First-principles data

DFT-PBEsol gives ordered In₀.₂₅Al₀.₇₅As₀.₅Sb₀.₅ (#160) (at 3 GPa) a lowest optical phonon at the zone centre (negative if imaginary) of 36.20 cm⁻¹.